Calculated properties

Mo(110) (bare) against a-Si3N4 terminated by NH2 at 4.3 per nm² and NH at 4.3 per nm², initial uptake of bis(tert-butylimido)bis(dimethylamido)molybdenum after the inhibitor acetylacetone (enol) (100 Pa; a layer with a one-molecule gap in each cell wherever it stays), 10 Pa precursor partial pressure / transition-state theory on r2SCAN+rVV10 (no better than guessing on published processes) (remark: this method missed its lab check on sticking probabilities; first steps on ideal surfaces, not a film's selectivity; one patch of a glass that a learned potential made; the slab has a lower form; this approach missed its lab check on selectivity; uptake on Mo(110) may be too low) / log10 of the uptake selectivity for Mo(110) over Si3N4 (ratio of rates) at 150 °C: -15.3 / log10 of the uptake selectivity for Mo(110) over Si3N4 (ratio of rates) at 250 °C: -12.9